{"formula": "monoclinic Sr5Co2Fe2O11", "sg": "Cm, no. 8", "xc": "r²SCAN+U", "net magnetization [μ_B/atom]": 0.00}
{"formula": "tetragonal BaCu8P4", "sg": "I4/m, no. 87", "xc": "r²SCAN", "net magnetization [μ_B/atom]": 0.00}
{"formula": "tetragonal TiPdSb4", "sg": "I422, no. 97", "xc": "r²SCAN", "net magnetization [μ_B/atom]": 0.00}
{"formula": "tetragonal Sr2Mn4GeP3", "sg": "P4/mmm, no. 123", "xc": "r²SCAN", "net magnetization [μ_B/atom]": 0.00}
{"formula": "MgAu2In", "sg": "Fm-3m", "xc": "r²SCAN", "net magnetization [μ_B/atom]": 0.00}
{"formula": "orthorhombic ThNi9Si4", "sg": "Ima2, no. 46", "xc": "r²SCAN", "net magnetization [μ_B/atom]": 0.00}
{"formula": "monoclinic potassium perchlorate (KClO4)", "sg": "P21/m, no. 11", "xc": "r²SCAN", "net magnetization [μ_B/atom]": 0.00}
{"formula": "triclinic Na3Fe6O10", "sg": "P1, no. 1", "xc": "r²SCAN+U", "net magnetization [μ_B/atom]": 1.11}
{"formula": "hexagonal CaY2Al3Si3", "sg": "P-62m, no. 189", "xc": "r²SCAN", "net magnetization [μ_B/atom]": 0.00}
{"formula": "orthorhombic Mn2CoSi", "sg": "Pnma, no. 62", "xc": "r²SCAN+rVV10", "net magnetization [μ_B/atom]": 0.00}
{"formula": "TiCoSi", "sg": "P-62m", "xc": "r²SCAN", "net magnetization [μ_B/atom]": 0.00}
{"formula": "CsCl-type germanium telluride", "xc": "r²SCAN+D4", "net magnetization [μ_B/atom]": 0.00}
{"formula": "AgBiSnSe3", "sg": "R3m", "xc": "HSEsol", "net magnetization [μ_B/atom]": 0.00}
{"formula": "AgCuMnTe2", "sg": "Cc", "xc": "r²SCAN", "net magnetization [μ_B/atom]": 0.00}
{"formula": "CdAl2SnN4", "sg": "Pc", "xc": "r²SCAN", "net magnetization [μ_B/atom]": 0.00}
{"formula": "rhombohedral RbPt2Se3", "sg": "R-3m, no. 166", "xc": "GGA-PBE", "net magnetization [μ_B/atom]": 0.00}
{"formula": "cubic Li2HgSn", "sg": "F-43m, no. 216", "xc": "r²SCAN", "net magnetization [μ_B/atom]": 0.00}
{"formula": "cubic La3URu4", "sg": "I-43m, no. 217", "xc": "GGA-PBE", "net magnetization [μ_B/atom]": 0.00}
{"formula": "tetragonal CaVO3", "sg": "P4mm, no. 99", "xc": "r²SCAN+U", "net magnetization [μ_B/atom]": 0.00}
{"formula": "cubic Fe2HfSn", "sg": "Fm-3m, no. 225", "xc": "GGA-PBE", "net magnetization [μ_B/atom]": 0.00}
{"formula": "tetragonal Y4P3", "sg": "I4/mmm, no. 139", "xc": "r²SCAN+rVV10", "net magnetization [μ_B/atom]": 0.00}
{"formula": "rhombohedral Gd2GaAlO6", "sg": "R-3, no. 148", "xc": "r²SCAN+rVV10", "net magnetization [μ_B/atom]": 0.00}
{"formula": "monoclinic MgMnS2", "sg": "C2/c, no. 15", "xc": "r²SCAN", "net magnetization [μ_B/atom]": 0.00}
{"formula": "cubic Cs2RhTlH6", "sg": "Fm-3m, no. 225", "xc": "r²SCAN", "net magnetization [μ_B/atom]": 0.00}
{"formula": "monoclinic niobium tetraiodide (NbI4)", "sg": "Cc, no. 9", "xc": "r²SCAN+rVV10", "net magnetization [μ_B/atom]": 0.00}
{"formula": "tetragonal Cs2CrP2", "sg": "P42/m, no. 84", "xc": "r²SCAN+rVV10", "net magnetization [μ_B/atom]": 0.00}
{"formula": "rhombohedral Li3(CN2)(N3)", "sg": "R3m, no. 160", "xc": "r²SCAN", "net magnetization [μ_B/atom]": 0.00}
{"formula": "hexagonal ZrV2B6", "sg": "P6/mmm, no. 191", "xc": "GGA-PBE", "net magnetization [μ_B/atom]": 0.00}
{"formula": "Cu2FeCrO4", "sg": "R-3m", "xc": "r²SCAN+U", "net magnetization [μ_B/atom]": 0.25}
{"formula": "orthorhombic Rb3I2Br", "sg": "Immm, no. 71", "xc": "r²SCAN+rVV10", "net magnetization [μ_B/atom]": 0.00}
{"formula": "rhombohedral strontium fluorochloride (SrClF)", "sg": "R-3m, no. 166", "xc": "r²SCAN+rVV10", "net magnetization [μ_B/atom]": 0.00}
{"formula": "MnSb2Se4", "sg": "P-3m1", "xc": "r²SCAN+rVV10", "net magnetization [μ_B/atom]": 0.00}